Relaxed structures from a DFT study of interstitial B at the 90° Shockley partial in Ge (Fd-3m)

They can include metastable forms and reference structures, such as a clean host or a free molecule. Learned potentials proposed many of the starting structures, and made any amorphous part.

The defect in the dipole's cell (BGe576, charge +3), relaxed in r2SCAN:
577
Lattice="19.6782 -19.7375 0.0104 21.9969 19.7375 -0.0297 0 0 16.0607" pbc="T T T"
Ge 20.513 -16.851 0.018
Ge 22.798 -16.022 0.016
Ge 22.696 -13.561 0.009
Ge 15.755 -13.537 0.005
Ge 18.07 -12.722 0.01
Ge 24.977 -12.703 0.005
Ge 11.017 -10.29 0.011
Ge 18.024 -10.254 0.007
Ge 24.937 -10.26 0
Ge 20.344 -9.446 0.004
Ge 20.366 -6.979 0.005
Ge 8.615 -6.15 0.009
Ge 15.727 -6.153 0.001
Ge 22.689 -6.166 -0.001
Ge 29.549 -6.238 -0.003
Ge 29.54 -3.808 -0.009
Ge 8.528 -3.673 0.001
Ge 15.826 -3.683 0.003
Ge 22.791 -3.7 0
Ge 36.247 -3.701 0.039
Ge 3.832 -2.884 0.025
Ge 18.196 -2.872 0
Ge 18.523 -0.418 0.009
Ge 38.253 -0.41 0.007
Ge 1.139 0.417 0.043
Ge 20.859 0.421 -0.01
Ge 35.921 0.432 0.015
Ge 7.682 2.915 -0.003
Ge 21.167 2.876 0
Ge 14.366 3.023 0.016
Ge 30.75 3.497 0.041
Ge 23.52 3.695 -0.003
Ge 37.871 3.737 -0.023
Ge 16.666 3.775 0.002
Ge 30.707 6.025 0.013
Ge 16.727 6.215 0.005
Ge 23.627 6.16 -0.002
Ge 33.029 6.946 -0.014
Ge 19.032 7.018 -0.002
Ge 25.974 6.954 0.001
Ge 25.997 9.429 -0.002
Ge 12.155 9.464 -0.016
Ge 19.048 9.471 0.004
Ge 28.331 10.238 0.007
Ge 14.447 10.286 0.021
Ge 21.355 10.286 -0.005
Ge 14.406 12.731 0.049
Ge 21.314 12.748 -0.003
Ge 28.297 12.722 -0.004
Ge 16.685 13.578 0.015
Ge 23.624 13.56 -0.007
Ge 23.52 16.024 -0.005
Ge 18.854 16.861 0.006
Ge 31.817 -2.938 0.063
Ge 32.083 -0.506 0.084
Ge 3.501 -0.417 0.09
Ge 7.954 0.445 0.077
Ge 13.925 0.646 0.275
Ge 11.607 0.649 1.307
B 32.653 0.41 1.795
Ge 11.05 3.002 1.843
Ge 12.196 -6.085 1.943
Ge 12.229 -3.58 1.877
Ge 24.356 0.395 1.931
Ge 32.12 2.531 1.941
Ge 8.724 7.066 1.938
Ge 17.056 -16.831 2.024
Ge 19.355 -16.009 2.026
Ge 19.238 -13.549 2.018
Ge 26.129 -13.527 1.998
Ge 14.558 -12.745 2.017
Ge 21.541 -12.736 2.014
Ge 14.523 -10.262 2.008
Ge 21.493 -10.276 2.01
Ge 28.374 -10.248 1.98
Ge 23.795 -9.457 2.01
Ge 30.69 -9.488 2
Ge 9.847 -9.443 2.022
Ge 16.854 -9.441 2.017
Ge 30.663 -7.065 2.005
Ge 16.875 -6.965 2.021
Ge 23.806 -7.007 2.009
Ge 9.845 -6.933 2.012
Ge 19.215 -6.16 2.014
Ge 26.114 -6.213 2
Ge 26.168 -3.771 2.002
Ge 5.035 -3.697 2.038
Ge 19.318 -3.692 2.019
Ge 28.478 -3.037 2.035
Ge 21.665 -2.874 2.004
Ge 7.357 -2.832 2.045
Ge 14.67 -2.814 1.987
Ge 35.094 -2.804 2.035
Ge 28.874 -0.627 2.025
Ge 21.975 -0.419 1.986
Ge 34.657 -0.333 1.98
Ge 17.487 0.429 2.036
Ge 39.369 0.44 1.999
Ge 24.691 2.849 1.986
Ge 4.273 2.886 2.018
Ge 17.726 2.888 2.013
Ge 27.102 3.604 1.978
Ge 20.048 3.71 2.005
Ge 34.345 3.658 1.998
Ge 6.521 3.766 1.982
Ge 13.28 3.9 1.996
Ge 27.161 6.094 1.989
Ge 34.23 6.134 1.993
Ge 20.155 6.172 2.005
Ge 13.304 6.307 2.009
Ge 29.529 6.872 2.018
Ge 22.477 6.992 2
Ge 15.61 7.051 2.009
Ge 29.528 9.392 2.006
Ge 15.606 9.485 2.018
Ge 22.508 9.458 2.003
Ge 17.9 10.301 2.006
Ge 24.832 10.269 1.999
Ge 24.8 12.741 2.002
Ge 17.851 12.754 2.007
Ge 20.147 13.57 2.002
Ge 27.123 13.568 2.002
Ge 20.035 16.027 1.998
Ge 22.326 16.851 1.996
Ge 22.015 19.318 2.006
Ge 32.925 -6.19 2.073
Ge 32.867 -3.729 2.123
Ge 15.175 -0.382 2.085
Ge 4.676 0.431 2.095
Ge 7.088 -0.36 2.201
Ge 31.133 -0.235 2.955
Ge 11.742 -0.358 3.608
Ge 11.127 -2.767 3.911
Ge 27.678 0.32 3.94
Ge 9.899 3.852 3.865
Ge 9.878 6.277 3.922
Ge 20.519 -16.847 4.036
Ge 22.803 -16.015 4.034
Ge 22.692 -13.56 4.024
Ge 15.757 -13.547 4.026
Ge 18.071 -12.73 4.027
Ge 24.982 -12.736 4.017
Ge 11.009 -10.309 4.025
Ge 18.026 -10.265 4.022
Ge 24.931 -10.291 4.015
Ge 20.343 -9.455 4.019
Ge 27.226 -9.479 3.998
Ge 13.337 -9.428 4.008
Ge 27.212 -7.052 4.013
Ge 20.364 -6.991 4.018
Ge 13.346 -6.924 3.986
Ge 29.527 -6.329 4.023
Ge 22.68 -6.173 4.016
Ge 8.684 -6.063 4.029
Ge 15.706 -6.128 4.026
Ge 29.504 -3.926 4.049
Ge 22.775 -3.712 4.013
Ge 36.283 -3.698 4.004
Ge 15.779 -3.646 4.035
Ge 8.669 -3.54 4.025
Ge 3.802 -2.892 4.033
Ge 18.17 -2.859 4.027
Ge 25.094 -2.904 4.009
Ge 3.476 -0.425 4.042
Ge 25.349 -0.449 3.98
Ge 38.25 -0.409 3.99
Ge 1.148 0.424 4.023
Ge 20.866 0.419 4.022
Ge 35.897 0.439 3.963
Ge 28.242 2.739 4.001
Ge 14.301 2.911 3.979
Ge 21.177 2.876 4.007
Ge 35.564 2.893 4.019
Ge 7.631 3.016 4.016
Ge 30.762 3.343 3.98
Ge 16.611 3.72 4.013
Ge 23.531 3.692 3.987
Ge 37.872 3.729 4.009
Ge 30.712 5.934 4.002
Ge 16.704 6.177 4.013
Ge 23.638 6.163 3.998
Ge 33.018 6.918 4.002
Ge 19.014 6.994 4.007
Ge 25.988 6.96 3.986
Ge 12.167 7.074 4.012
Ge 26.015 9.444 3.997
Ge 12.153 9.495 4.016
Ge 19.037 9.452 4.006
Ge 14.455 10.286 4.02
Ge 21.345 10.274 4.007
Ge 28.355 10.27 3.998
Ge 14.424 12.724 4.038
Ge 21.304 12.737 4.007
Ge 28.345 12.774 4.001
Ge 16.698 13.581 4.006
Ge 23.612 13.551 4.005
Ge 23.499 16.013 4.003
Ge 18.883 16.865 4.003
Ge 18.495 -0.403 4.082
Ge 14.035 0.448 4.064
Ge 31.703 -2.957 4.188
Ge 8.053 0.626 4.303
Ge 31.05 -0.685 5.266
Ge 10.363 0.636 5.345
Ge 28.692 -0.709 5.899
Ge 10.932 2.978 5.872
Ge 19.349 -16.021 6.048
Ge 19.232 -13.559 6.039
Ge 26.126 -13.515 6.039
Ge 14.565 -12.731 6.031
Ge 21.535 -12.746 6.035
Ge 14.527 -10.254 6.015
Ge 21.483 -10.287 6.031
Ge 28.383 -10.264 6
Ge 9.841 -9.452 6.03
Ge 23.784 -9.474 6.022
Ge 30.686 -9.47 6.035
Ge 16.858 -9.442 6.026
Ge 30.672 -7.05 6.047
Ge 16.88 -6.972 6.024
Ge 23.785 -7.028 6.027
Ge 9.841 -6.945 6.032
Ge 19.218 -6.166 6.024
Ge 26.086 -6.242 6.022
Ge 12.187 -6.093 6.009
Ge 26.105 -3.814 6.033
Ge 5.016 -3.718 6.029
Ge 19.323 -3.701 6.024
Ge 12.214 -3.589 5.986
Ge 28.398 -3.099 6.041
Ge 21.665 -2.875 6.02
Ge 35.176 -2.905 6.034
Ge 7.319 -2.826 6.021
Ge 21.966 -0.419 6.024
Ge 34.938 -0.443 6.002
Ge 24.295 0.417 5.995
Ge 39.395 0.428 5.995
Ge 4.278 2.897 6.032
Ge 17.712 2.883 6.023
Ge 24.658 2.866 6
Ge 13.242 3.744 5.996
Ge 20.045 3.702 6.011
Ge 27.048 3.651 5.975
Ge 34.344 3.689 6.036
Ge 6.532 3.786 6.045
Ge 27.139 6.125 5.995
Ge 13.275 6.191 6.003
Ge 20.152 6.169 6.014
Ge 34.242 6.159 6.017
Ge 29.51 6.881 5.981
Ge 8.738 7.041 5.957
Ge 15.577 7.007 6.016
Ge 22.48 6.981 6.006
Ge 22.506 9.449 6.011
Ge 29.52 9.396 5.993
Ge 15.59 9.454 6.023
Ge 17.892 10.273 6.009
Ge 24.831 10.255 6.005
Ge 17.854 12.725 6.001
Ge 24.793 12.727 6.008
Ge 27.113 13.55 6.005
Ge 20.147 13.561 6.013
Ge 20.044 16.021 6.01
Ge 22.336 16.849 6.013
Ge 22.063 19.323 6.012
Ge 17.05 -16.846 6.051
Ge 32.96 -6.241 6.064
Ge 32.948 -3.808 6.124
Ge 14.625 -2.813 6.067
Ge 6.806 -0.387 6.132
Ge 4.503 0.426 6.076
Ge 17.318 0.436 6.093
Ge 32.024 2.794 6.111
Ge 14.894 -0.344 6.202
Ge 32.714 0.433 6.575
Ge 10.229 -0.392 7.624
Ge 10.849 -2.805 7.919
Ge 27.786 0.36 7.916
Ge 9.9 3.836 7.912
Ge 15.741 -13.556 8.045
Ge 22.7 -13.559 8.042
Ge 18.059 -12.734 8.046
Ge 24.981 -12.699 8.038
Ge 11.008 -10.294 8.044
Ge 18.016 -10.265 8.041
Ge 24.944 -10.255 8.033
Ge 13.343 -9.451 8.024
Ge 20.335 -9.452 8.037
Ge 27.247 -9.443 8.008
Ge 13.371 -6.963 8.001
Ge 20.355 -6.987 8.039
Ge 27.257 -7.003 8.025
Ge 15.722 -6.156 8.033
Ge 22.675 -6.171 8.034
Ge 29.568 -6.208 8.048
Ge 8.612 -6.149 8.036
Ge 36.319 -3.787 8.02
Ge 8.525 -3.672 8.03
Ge 15.823 -3.685 8.034
Ge 22.765 -3.706 8.04
Ge 18.191 -2.873 8.032
Ge 25.086 -2.889 8.033
Ge 18.517 -0.417 8.039
Ge 25.414 -0.435 7.978
Ge 38.347 -0.428 8.016
Ge 20.85 0.424 8.017
Ge 36.041 0.383 7.999
Ge 28.198 2.81 7.978
Ge 35.543 2.828 8.045
Ge 7.682 2.913 8.028
Ge 21.164 2.879 8.024
Ge 14.37 3.023 8.044
Ge 30.62 3.58 8.023
Ge 23.517 3.698 8.012
Ge 37.846 3.716 8.034
Ge 16.67 3.777 8.028
Ge 30.657 6.079 8.016
Ge 16.728 6.219 8.028
Ge 23.626 6.162 8.018
Ge 9.871 6.258 7.965
Ge 33.002 6.938 8.016
Ge 12.171 7.031 8.006
Ge 19.034 7.018 8.022
Ge 25.973 6.955 8.009
Ge 25.994 9.429 8.016
Ge 12.161 9.451 8.012
Ge 19.047 9.473 8.024
Ge 28.331 10.23 8.008
Ge 14.457 10.263 8.035
Ge 21.358 10.281 8.021
Ge 21.314 12.742 8.022
Ge 28.296 12.717 8.012
Ge 16.718 13.516 8.015
Ge 23.624 13.555 8.021
Ge 23.518 16.019 8.022
Ge 18.895 16.84 8.023
Ge 20.523 -16.852 8.055
Ge 22.805 -16.02 8.051
Ge 29.599 -3.765 8.061
Ge 3.831 -2.889 8.055
Ge 3.507 -0.421 8.126
Ge 1.151 0.415 8.086
Ge 7.951 0.443 8.109
Ge 14.428 12.699 8.061
Ge 31.909 -2.968 8.165
Ge 13.932 0.645 8.304
Ge 32.524 -0.651 8.775
Ge 11.611 0.647 9.335
Ge 34.804 -0.632 9.84
Ge 12.23 -3.576 9.907
Ge 11.053 2.999 9.872
Ge 19.238 -13.554 10.049
Ge 26.129 -13.533 10.03
Ge 14.509 -12.79 10.047
Ge 21.541 -12.734 10.045
Ge 14.499 -10.293 10.039
Ge 21.496 -10.273 10.041
Ge 28.374 -10.26 10.01
Ge 16.835 -9.461 10.049
Ge 30.69 -9.511 10.028
Ge 9.841 -9.432 10.049
Ge 23.799 -9.446 10.04
Ge 30.676 -7.095 10.032
Ge 23.816 -6.992 10.038
Ge 9.843 -6.925 10.04
Ge 19.203 -6.169 10.047
Ge 26.124 -6.181 10.028
Ge 12.194 -6.08 9.973
Ge 26.205 -3.728 10.03
Ge 21.646 -2.874 10.043
Ge 14.672 -2.81 10.019
Ge 28.733 -0.466 9.971
Ge 21.935 -0.414 10.034
Ge 24.291 0.413 9.992
Ge 39.375 0.424 10.044
Ge 17.731 2.894 10.044
Ge 24.657 2.864 10.021
Ge 34.181 3.534 10.025
Ge 27.05 3.649 10.012
Ge 20.056 3.714 10.039
Ge 6.523 3.761 10.014
Ge 13.283 3.897 10.025
Ge 27.136 6.129 10.02
Ge 34.165 6.058 10.019
Ge 20.156 6.178 10.037
Ge 13.307 6.302 10.038
Ge 29.494 6.931 10.036
Ge 15.614 7.046 10.037
Ge 22.483 6.989 10.032
Ge 8.723 7.056 9.968
Ge 29.512 9.428 10.028
Ge 15.61 9.478 10.046
Ge 22.507 9.456 10.035
Ge 17.906 10.288 10.038
Ge 24.834 10.263 10.029
Ge 17.861 12.735 10.041
Ge 24.798 12.735 10.033
Ge 20.153 13.557 10.035
Ge 27.123 13.556 10.029
Ge 20.045 16.012 10.033
Ge 22.331 16.843 10.032
Ge 22.022 19.309 10.05
Ge 17.061 -16.848 10.057
Ge 19.357 -16.014 10.059
Ge 16.863 -6.98 10.053
Ge 32.965 -6.301 10.109
Ge 32.956 -3.886 10.145
Ge 5.032 -3.706 10.068
Ge 19.304 -3.698 10.054
Ge 35.217 -3.026 10.051
Ge 28.515 -2.929 10.06
Ge 7.353 -2.836 10.076
Ge 15.182 -0.379 10.118
Ge 4.673 0.426 10.133
Ge 17.496 0.433 10.073
Ge 31.708 2.772 10.093
Ge 4.277 2.882 10.05
Ge 7.086 -0.364 10.235
Ge 31.01 0.382 10.319
Ge 11.745 -0.357 11.638
Ge 11.127 -2.765 11.942
Ge 35.782 0.365 11.921
Ge 9.9 3.846 11.894
Ge 15.735 -13.572 12.047
Ge 24.982 -12.737 12.046
Ge 18.019 -10.276 12.05
Ge 24.932 -10.291 12.042
Ge 20.338 -9.459 12.047
Ge 27.226 -9.48 12.022
Ge 13.335 -9.421 12.036
Ge 27.216 -7.053 12.031
Ge 20.364 -6.993 12.047
Ge 13.346 -6.918 12.015
Ge 29.526 -6.33 12.027
Ge 22.681 -6.168 12.042
Ge 29.546 -3.928 12.032
Ge 22.781 -3.707 12.04
Ge 25.099 -2.886 12.029
Ge 25.341 -0.428 12.017
Ge 38.188 -0.432 12.004
Ge 27.655 0.381 11.978
Ge 35.506 2.84 12.006
Ge 14.303 2.913 12.012
Ge 21.179 2.88 12.05
Ge 7.633 3.011 12.047
Ge 16.614 3.723 12.046
Ge 23.534 3.695 12.043
Ge 37.828 3.696 12.017
Ge 16.705 6.182 12.049
Ge 23.638 6.166 12.041
Ge 9.879 6.269 11.952
Ge 33.006 6.94 12.029
Ge 19.015 6.998 12.045
Ge 25.986 6.965 12.038
Ge 12.168 7.063 12.042
Ge 26.013 9.448 12.038
Ge 12.154 9.48 12.046
Ge 21.345 10.272 12.044
Ge 28.353 10.274 12.043
Ge 21.301 12.735 12.048
Ge 28.343 12.775 12.037
Ge 23.611 13.546 12.041
Ge 23.494 16.008 12.043
Ge 18.894 16.851 12.043
Ge 20.524 -16.852 12.065
Ge 22.805 -16.017 12.064
Ge 22.693 -13.562 12.053
Ge 18.055 -12.745 12.052
Ge 11.009 -10.292 12.051
Ge 8.683 -6.061 12.061
Ge 15.705 -6.125 12.057
Ge 36.321 -3.766 12.086
Ge 15.778 -3.643 12.068
Ge 8.668 -3.539 12.056
Ge 31.779 -3.035 12.132
Ge 3.8 -2.9 12.069
Ge 18.168 -2.856 12.063
Ge 3.47 -0.432 12.082
Ge 18.498 -0.4 12.127
Ge 1.138 0.417 12.069
Ge 20.87 0.422 12.083
Ge 14.037 0.45 12.096
Ge 28.171 2.814 12.051
Ge 30.598 3.621 12.101
Ge 30.649 6.108 12.073
Ge 19.034 9.458 12.051
Ge 14.464 10.249 12.066
Ge 14.441 12.673 12.094
Ge 16.713 13.53 12.063
Ge 8.055 0.622 12.335
Ge 31.176 -0.686 12.513
Ge 10.365 0.635 13.376
Ge 28.945 -0.672 13.749
Ge 10.933 2.977 13.904
Ge 28.379 -10.269 14.025
Ge 14.531 -10.247 14.04
Ge 23.79 -9.464 14.048
Ge 23.8 -7.014 14.05
Ge 26.104 -6.216 14.036
Ge 12.189 -6.089 14.039
Ge 26.156 -3.779 14.034
Ge 12.215 -3.587 14.017
Ge 28.457 -3.041 14.004
Ge 39.319 0.416 14.028
Ge 32.565 0.478 14.042
Ge 32.004 2.888 14.047
Ge 13.242 3.744 14.029
Ge 34.343 3.711 14.032
Ge 13.274 6.191 14.038
Ge 34.248 6.176 14.031
Ge 8.736 7.037 13.985
Ge 22.479 6.983 14.047
Ge 22.506 9.45 14.049
Ge 24.832 10.256 14.047
Ge 24.794 12.727 14.045
Ge 27.114 13.548 14.044
Ge 22.015 19.32 14.046
Ge 17.039 -16.85 14.058
Ge 19.342 -16.025 14.064
Ge 19.229 -13.561 14.062
Ge 26.125 -13.517 14.068
Ge 14.569 -12.721 14.052
Ge 21.534 -12.744 14.06
Ge 21.487 -10.283 14.057
Ge 30.682 -9.478 14.057
Ge 9.844 -9.444 14.064
Ge 16.862 -9.437 14.053
Ge 30.664 -7.061 14.056
Ge 16.885 -6.968 14.052
Ge 9.843 -6.94 14.064
Ge 32.953 -6.256 14.097
Ge 19.223 -6.162 14.053
Ge 32.908 -3.83 14.12
Ge 5.018 -3.72 14.064
Ge 19.331 -3.697 14.054
Ge 21.676 -2.872 14.051
Ge 35.135 -2.911 14.065
Ge 7.32 -2.828 14.054
Ge 14.624 -2.81 14.099
Ge 22.004 -0.419 14.077
Ge 34.879 -0.448 14.05
Ge 4.506 0.425 14.106
Ge 17.314 0.438 14.13
Ge 24.355 0.412 14.069
Ge 4.278 2.895 14.061
Ge 17.712 2.885 14.059
Ge 24.671 2.867 14.061
Ge 20.044 3.704 14.05
Ge 27.058 3.656 14.07
Ge 6.531 3.784 14.074
Ge 27.14 6.132 14.058
Ge 20.152 6.171 14.052
Ge 29.498 6.927 14.087
Ge 15.577 7.004 14.059
Ge 29.514 9.425 14.062
Ge 15.59 9.45 14.078
Ge 17.889 10.277 14.064
Ge 17.847 12.732 14.077
Ge 20.141 13.565 14.056
Ge 20.033 16.027 14.064
Ge 22.327 16.85 14.055
Ge 6.808 -0.389 14.165
Ge 14.891 -0.342 14.236
Ge 10.231 -0.393 15.655
Ge 28.07 0.293 15.921
Ge 9.899 3.839 15.943
Ge 27.24 -9.452 16.032
Ge 13.375 -6.96 16.029
Ge 27.239 -7.015 16.045
Ge 25.124 -2.89 16.047
Ge 10.85 -2.806 15.95
Ge 25.583 -0.454 16.01
Ge 28.305 2.769 16.029
Ge 35.57 2.891 16.039
Ge 9.87 6.262 15.996
Ge 12.169 7.04 16.039
Ge 13.351 -9.446 16.052
